* layered hexagonal (held flat) AlN with Sc on 25% of the cation sites, clamped to the wurtzite phase's (0001) plane at +1% biaxial strain, one quasi-random Al36Sc12N48 cell: HSE06 on r²SCAN+rVV10 geometries (remark: not checked against measurements) energy relative to the wurtzite film 214.2 meV per formula unit
* AlN with 16.7% cation-site Y doping in the layered-hexagonal (h-BN-type) phase, layers held planar, clamped to the wurtzite phase's (0001) plane at +1% biaxial strain, one quasi-random Al40Y8N48 cell: HSE06 on r²SCAN+rVV10 geometries (remark: not checked against measurements) energy relative to the wurtzite film 328.8 meV per formula unit
* ZnO with 66.7% cation-site Mg doping in the layered-hexagonal (h-BN-type) phase, layers held planar, clamped to the wurtzite phase's (0001) plane at 0% biaxial strain, one quasi-random Mg32Zn16O48 cell: r2SCAN (remark: not checked against measurements) energy relative to the wurtzite film 144.3 meV per formula unit
* layered hexagonal phase of AlN containing magnesium at 25% and tantalum at 12.5% of the cation sites, constrained to stay flat, clamped to the wurtzite phase's (0001) plane at +1% biaxial strain, one quasi-random Al30Mg12Ta6N48 cell: HSE06 on r²SCAN+rVV10 geometries (remark: not checked against measurements) energy relative to the wurtzite film 165.3 meV per formula unit
* Al0.67Sc0.33N with 8.33% cation-site B doping in the layered-hexagonal (h-BN-type) phase, layers held planar, clamped to the wurtzite phase's (0001) plane at +1% biaxial strain, one quasi-random Al28Sc16B4N48 cell: PBEsol (remark: not checked against measurements) energy relative to the wurtzite film 131.5 meV per formula unit
* AlN with 33.3% cation-site Sc doping in the layered-hexagonal (h-BN-type) phase, layers held planar, clamped to the wurtzite phase's (0001) plane at 0% biaxial strain, one quasi-random Al32Sc16N48 cell: PBEsol (remark: not checked against measurements) energy relative to the wurtzite film 185.4 meV per formula unit
* AlN with 8.33% cation-site La doping in the layered-hexagonal (h-BN-type) phase, layers held planar, clamped to the wurtzite phase's (0001) plane at -1% biaxial strain, one quasi-random Al44La4N48 cell: PBEsol (remark: not checked against measurements) energy relative to the wurtzite film 473.0 meV per formula unit
* layered hexagonal (held flat) GaN, clamped to the wurtzite phase's (0001) plane at +1% biaxial strain: r²SCAN+rVV10 (remark: not checked against measurements) energy relative to the wurtzite film 534.7 meV per formula unit
* layered hexagonal (held flat) Al0.75Sc0.25N with La on 8.33% of the cation sites, clamped to the wurtzite phase's (0001) plane at -2% biaxial strain, one quasi-random Al32Sc12La4N48 cell: LDA (remark: not checked against measurements) energy relative to the wurtzite film 425.7 meV per formula unit
* GaN with 33.3% cation-site In doping in the layered-hexagonal (h-BN-type) phase, layers held planar, clamped to the wurtzite phase's (0001) plane at -1% biaxial strain, one quasi-random Ga32In16N48 cell: PBEsol (remark: not checked against measurements) energy relative to the wurtzite film 542.0 meV per formula unit
* GaN with 25% cation-site Sc doping in the layered-hexagonal (h-BN-type) phase, layers held planar, clamped to the wurtzite phase's (0001) plane at +3% biaxial strain, one quasi-random Ga36Sc12N48 cell: HSE06 on r²SCAN+rVV10 geometries (remark: not checked against measurements) energy relative to the wurtzite film 249.4 meV per formula unit
* layered hexagonal (held flat) AlN with Sc on 16.7% of the cation sites, clamped to the wurtzite phase's (0001) plane at +1% biaxial strain, one quasi-random Al40Sc8N48 cell: PBEsol (remark: not checked against measurements) energy relative to the wurtzite film 219.9 meV per formula unit